First-principles data

Task: estimate the hybrid DFT (HSE06) result for VRb2O3F in No. 8.
Answer: theoretical band gap Eg 4.5 eV

Q: What does hybrid DFT (HSE06) give for PaCsO3 in No. 221?
A: The theoretical band gap Eg is 4.8 eV.

Q: What does r²SCAN+rVV10 give for LaTeF in P63/mmc?
A: The theoretical band gap Eg is 1.2 eV.

Q: What does hybrid DFT (HSE06) give for PtCs2Sb2 in No. 63?
A: The theoretical band gap Eg is 1.2 eV.

Q: What does DFT (r2SCAN) give for Nd3Gd(BO3)4 in Pm (remark: 4f levels left out)?
A: The theoretical band gap Eg is 4.3 eV.

Q: What does GW (G₀W₀@r²SCAN) give for BaKP in No. 216 (start: r²SCAN)?
A: The theoretical band gap Eg is 2.0 eV.

Q: What does r²SCAN+rVV10 give for LaSr2N2 in No. 164?
A: The theoretical band gap Eg is 0.0 eV.

Task: estimate the hybrid DFT (HSE06) result for 3R-ZrCl2 in R3m.
Answer: theoretical band gap Eg 1.4 eV

Q: What does DFT (r2SCAN) give for In5LiNa in No. 123?
A: The theoretical band gap Eg is 0.0 eV.

Task: estimate the hybrid DFT (HSE06) result for Zn2SeCl2 in No. 119.
Answer: theoretical band gap Eg 3.1 eV

Task: estimate the hybrid DFT (HSE06) result for Na2ZnSe2O6 in No. 148.
Answer: theoretical band gap Eg 5.8 eV

Task: estimate the r²SCAN+rVV10 result for K2TiBr6 in Fm-3m.
Answer: theoretical band gap Eg 1.6 eV